DFT results

## wurtzite GaN with 25% Be and 25% Zr on the cation sublattice, stress-free, one quasi-random Ga24Be12Zr12N48 cell
r²SCAN results
remark: not checked against measurements
electromechanical coupling coefficient k_t²: 6.5 %

## wurtzite ZnS doped with 33.3% Ca on the cation sites, stress-free, one quasi-random Zn32Ca16S48 cell
DFT-LDA results
remark: not checked against measurements
electromechanical coupling coefficient k_t²: 11.6 %

## wurtzite GaN with 25% Be and 25% Ge on the cation sublattice, stress-free, one quasi-random Ga24Be12Ge12N48 cell
DFT-LDA results
remark: not checked against measurements
electromechanical coupling coefficient k_t²: 0.9 %

## wurtzite ZnS doped with 33.3% Mg on the cation sites, stress-free, one quasi-random Zn32Mg16S48 cell
r²SCAN+rVV10 results
remark: not checked against measurements
electromechanical coupling coefficient k_t²: 1.5 %

## wurtzite GaN with 25% Sr and 25% Ti on the cation sublattice, stress-free, one quasi-random Ga24Sr12Ti12N48 cell
r²SCAN results
remark: not checked against measurements
electromechanical coupling coefficient k_t²: 4.2 %

## wurtzite ZnO doped with 8.33% Cd on the cation sites, (0001) film at +1% biaxial strain, one quasi-random Zn44Cd4O48 cell
r²SCAN results
remark: not checked against measurements
electromechanical coupling coefficient k_t²: 11.0 %

## wurtzite ZnO with Na on 8.33% of the cation sites and compensating vacancies on 4.17% of the O sites, stress-free, one quasi-random Zn44Na4O46 cell
GGA-PBEsol results
remark: not checked against measurements; the gap is narrow, which makes responses unsure
electromechanical coupling coefficient k_t²: 7.3 %

## wurtzite ZnS with Cd on 41.7% of the cation sites, stress-free, one quasi-random Zn28Cd20S48 cell
HSE results
remark: not checked against measurements
electromechanical coupling coefficient k_t²: 0.8 %

## wurtzite GaN with Ca on 16.7% of the cation sites and Zr on 16.7% of the cation sites, (0001) film at 0% biaxial strain, one quasi-random Ga32Ca8Zr8N48 cell
r²SCAN+rVV10 results
remark: not checked against measurements
electromechanical coupling coefficient k_t²: 7.6 %

## aluminum-doped wurtzite ZnO (4.17% of the cation sites) with 2.08% compensating cation vacancies, stress-free, one quasi-random Zn45Al2O48 cell
HSE results
remark: not checked against measurements
electromechanical coupling coefficient k_t²: 7.8 %

## wurtzite GaN with Zn on 12.5% of the cation sites and Ge on 12.5% of the cation sites, stress-free, one quasi-random Ga36Zn6Ge6N48 cell
r²SCAN results
remark: not checked against measurements
electromechanical coupling coefficient k_t²: 1.1 %